Within DFT (r2SCAN), an O atom (bonded to 2 Ga and 2 Zn; to 2 Ga and 1 Zn without the defect; 2.67 Å from the defect) at interstitial H (charge -1; as a hydroxyl; nearest metals Ga at 2.3 Å, Ga at 2.6 Å, Ga at 2.7 Å, Zn at 3.0 Å and Ga at 3.2 Å) in amorphous Ga-Zn-O with Ga:Zn = 5:1 (remark: such values missed their lab check; a learned potential made the glass; metals trap two of the electrons; includes a lasting rearrangement of the glass) is found to have a ¹⁷O QCC (C_Q) of -3.20 MHz and an electric-field-gradient (EFG) asymmetry η of 0.71.

Within hybrid DFT (HSE06), antisite nitrogen on the gallium sublattice in wurtzite GaN in No. 186 (charge -2, spin 1, about C1 symmetry, nucleus: Ga with 4 N at 1.91 to 1.93 Å, 1.91 Å from the atom with the most spin) (remark: the state is in doubt; the ground state is unsure; the isotropic part lacks core polarization) is found to have a smallest-magnitude principal value of the ⁶⁹Ga hyperfine tensor of 161 MHz, a ⁶⁹Ga principal hyperfine coupling constant (second largest in magnitude) of 163 MHz and a ⁶⁹Ga principal hyperfine coupling constant (largest in magnitude) of 210 MHz.